First-principles data

Calculations on La3Ag2Al (P-3m1) with r2SCAN yield an atomic volume of 28.0 Å3/atom.
Calculations on Y5Fe2Se2 (#63) with r2SCAN yield an atomic volume of 23.4 Å3/atom.
Calculations on CaNiCuAs2 (#119) with r2SCAN yield a Ni quadrupolar coupling magnitude of 5.43 MHz, a highest pure quadrupole resonance frequency of nickel of 2.72 MHz, a copper electric field gradient (Vzz) of 0.30 ×10²¹ V/m², an EFG asymmetry parameter η at the Cu site of 0.00, a Cu quadrupolar coupling magnitude of 1.61 MHz and a highest pure quadrupole resonance frequency of copper of 0.806 MHz.
With r2SCAN, we obtain for RaGa2Sb2O7 (R32) an antimony electric field gradient (Vzz) of -34.0 ×10²¹ V/m², an EFG asymmetry parameter η at the Sb site of 0.00, a Sb quadrupolar coupling magnitude of 446 MHz and a highest pure quadrupole resonance frequency of antimony of 134 MHz.
Calculations on Sr3Pd6In2 (#229) with r2SCAN yield a reflectance dip wavelength of 480 nm and a R_min at the reflectivity dip of 42 %.
With r2SCAN, we obtain for Ag6AuZn (#38) a number of 4d electrons per silver atom in filled states of 9.9, a barycentre of the filled part of the Ag 4d band referenced to the Fermi energy of -4.83 eV, a number of 5d electrons per gold atom in filled states of 9.8, a barycentre of the filled part of the Au 5d band referenced to the Fermi energy of -4.49 eV, a number of 3d electrons per zinc atom in filled states of 10 and a barycentre of the filled part of the Zn 3d band referenced to the Fermi energy of -7.61 eV.
With r2SCAN, we obtain for DyPt2Si2 (P4/nmm) an atomic volume of 17.1 Å3/atom.
Calculations on LaSbO3 (R3m) with r2SCAN yield a nearest-neighbour Sb–O distance of 1.97 Å and a nearest-neighbour La–O distance of 2.34 Å.